Task: estimate the r2SCAN meta-GGA result for a Si dangling bond (three O back bonds) near the interface of SiO$_{2}$ with the polar faces of 4H-SiC (4.6 Å into the amorphous SiO2 from interface 1, the Si face, (0001), of 4H-SiC against SiO2, total charge 0, reaction: Si• + H2 → Si-H + H) (remark: one path at one site in one model; only H's modes are counted; the same calculation in HSE06 missed its lab check).
Answer: ZPE correction to E$_{a}$,fwd with ordinary hydrogen (protium) -0.112 eV, ΔZPE of the forward barrier for D -0.080 eV, ZPE(transition state) − ZPE(final state) for hydrogen -0.057 eV, zero-point correction to the reverse barrier with deuterium -0.040 eV, ΔE$_{ZPE}$ (reaction, H) -0.055 eV and ZPE correction to the reaction energy (D) -0.039 eV

Task: estimate the r2SCAN meta-GGA result for an O vacancy near the interface of amorphous Al2O3 on bixbyite In2O3(001) (1.9 Å into the amorphous Al2O3 from interface 1, total charge +1, reaction: H in the O vacancy → the vacancy + H on a nearby anion) (remark: one path at one site in one model; only H's modes are counted; not checked against measurements).
Answer: ZPE correction to E$_{a}$,fwd with ordinary hydrogen (protium) -0.048 eV, ΔZPE of the forward barrier for D -0.034 eV, ZPE(transition state) − ZPE(final state) for hydrogen -0.140 eV, zero-point correction to the reverse barrier with deuterium -0.099 eV, ΔE$_{ZPE}$ (reaction, H) 0.092 eV and ZPE correction to the reaction energy (D) 0.065 eV

Q: What does r2SCAN meta-GGA give for an In dangling bond (backed by two As and one O) near the interface of HfO2 on In-terminated InAs(001) (0.3 Å into the InAs from interface 1, the upper cation-terminated (001) face of InAs against HfO2, total charge 0, reaction: In• + H2O → In-OH + H) (remark: one path at one site in one model; the released atom ends up bonded, not free; an end point may not be fully relaxed; more than one step, with one saddle converged; only H's modes are counted; not checked against measurements)?
A: The ZPE correction to E$_{a}$,fwd with ordinary hydrogen (protium) is -0.201 eV, the ΔZPE of the forward barrier for D is -0.142 eV, the ZPE(transition state) − ZPE(final state) for hydrogen is -0.072 eV, the zero-point correction to the reverse barrier with deuterium is -0.051 eV, the ΔE$_{ZPE}$ (reaction, H) is -0.129 eV and the ZPE correction to the reaction energy (D) is -0.091 eV.

Task: estimate the r2SCAN meta-GGA result for O vacancy in the vicinity of the a-InGaZnO$_{4}$/a-Al$_{2}$O$_{3}$ interface (0.4 Å into the amorphous Al2O3 from interface 2, total charge 0, reaction: the O vacancy + H2 → 2 H on its cations) (remark: one path at one site in one model; the H2 is bound to the site; the start is hardly a minimum; only H's modes are counted, with one too many at the saddle; not checked against measurements).
Answer: ZPE correction to E$_{a}$,fwd with ordinary hydrogen (protium) -0.025 eV, ΔZPE of the forward barrier for D -0.018 eV, ZPE(transition state) − ZPE(final state) for hydrogen -0.026 eV, zero-point correction to the reverse barrier with deuterium -0.018 eV, ΔE$_{ZPE}$ (reaction, H) 0.001 eV and ZPE correction to the reaction energy (D) 0.001 eV

Q: What does r2SCAN meta-GGA give for a near-interface Si dangling-bond defect backed by one Si and two O in SiO$_{2}$ on Si(001) (model 2) (0.9 Å into the amorphous SiO2 from interface 1, total charge 0, reaction: Si-H → bare Si + H on a nearby anion) (remark: one path at one site in one model; a route with other bond changes is lower; only H's modes are counted; the same calculation in HSE06 missed its lab check)?
A: The ZPE correction to E$_{a}$,fwd with ordinary hydrogen (protium) is -0.077 eV, the ΔZPE of the forward barrier for D is -0.055 eV, the ZPE(transition state) − ZPE(final state) for hydrogen is -0.143 eV, the zero-point correction to the reverse barrier with deuterium is -0.101 eV, the ΔE$_{ZPE}$ (reaction, H) is 0.066 eV and the ZPE correction to the reaction energy (D) is 0.046 eV.

Task: estimate the r2SCAN meta-GGA result for a Ge dangling bond backed by two Si and one Ge near the interface of SiO$_{2}$ on relaxed Si$_{0.75}$Ge$_{0.25}$(001) (0.9 Å into the Si0.75Ge0.25 from interface 1, total charge +1, reaction: Ge-H + H in a bond of the channel → bare Ge + H2) (remark: one path at one site in one model; only H's modes are counted; the same calculation in HSE06 missed its lab check).
Answer: ZPE correction to E$_{a}$,fwd with ordinary hydrogen (protium) -0.133 eV, ΔZPE of the forward barrier for D -0.094 eV, ZPE(transition state) − ZPE(final state) for hydrogen -0.101 eV, zero-point correction to the reverse barrier with deuterium -0.071 eV, ΔE$_{ZPE}$ (reaction, H) -0.032 eV and ZPE correction to the reaction energy (D) -0.023 eV

Q: What does r2SCAN meta-GGA give for O vacancy in the vicinity of the a-InGa$_{3}$Zn$_{2}$O$_{8}$/a-Al$_{2}$O$_{3}$ interface (1.2 Å into the amorphous Al2O3 from interface 1, total charge +2, reaction: H in the O vacancy + H on a nearby anion → the vacancy + H2) (remark: one path at one site in one model; may include a change elsewhere in the stack; only H's modes are counted; not checked against measurements)?
A: The ZPE correction to E$_{a}$,fwd with ordinary hydrogen (protium) is -0.160 eV, the ΔZPE of the forward barrier for D is -0.113 eV, the ZPE(transition state) − ZPE(final state) for hydrogen is -0.065 eV, the zero-point correction to the reverse barrier with deuterium is -0.046 eV, the ΔE$_{ZPE}$ (reaction, H) is -0.095 eV and the ZPE correction to the reaction energy (D) is -0.067 eV.

Q: What does r2SCAN meta-GGA give for V_O defect in the interface region of a-HfO$_{2}$ on a-SiO$_{2}$, interface model 2 (1.2 Å into the amorphous SiO2 from interface 1, total charge 0, reaction: Si-Si + a free H atom → Si• + H-Si, or a bridge of H) (remark: one path at one site in one model; only H's modes are counted; not checked against measurements)?
A: The ZPE correction to E$_{a}$,fwd with ordinary hydrogen (protium) is 0.016 eV, the ΔZPE of the forward barrier for D is 0.012 eV, the ZPE(transition state) − ZPE(final state) for hydrogen is -0.189 eV, the zero-point correction to the reverse barrier with deuterium is -0.134 eV, the ΔE$_{ZPE}$ (reaction, H) is 0.206 eV and the ZPE correction to the reaction energy (D) is 0.145 eV.

Task: estimate the r2SCAN meta-GGA result for a Si dangling bond (backed by one Ge, one O and one Si) near the interface of HfO2/SiO2 on Si0.75Ge0.25(001) strained to Si (0.6 Å into the Si0.75Ge0.25 from interface 1, the upper (001) face of Si0.75Ge0.25 against SiO2, total charge 0, reaction: Si• + H2S → Si-SH + H) (remark: one path at one site in one model; the released atom ends up bonded, not free; more than one step, with one saddle converged; only H's modes are counted, with one too many at the saddle; not checked against measurements).
Answer: ZPE correction to E$_{a}$,fwd with ordinary hydrogen (protium) 0.012 eV, ΔZPE of the forward barrier for D 0.009 eV, ZPE(transition state) − ZPE(final state) for hydrogen 0.074 eV, zero-point correction to the reverse barrier with deuterium 0.053 eV, ΔE$_{ZPE}$ (reaction, H) -0.062 eV and ZPE correction to the reaction energy (D) -0.044 eV